Computed values

amorphous Si3N4, Se on Si's site, mean over sites by HSE06 (remark: this method missed its lab check in oxides; a learned potential made the glass; only 3 of 6 sites gave a value) => vertical level above valence band (charge +2 to +1) 2.53 eV, vertical level below conduction band (charge +2 to +1) 1.73 eV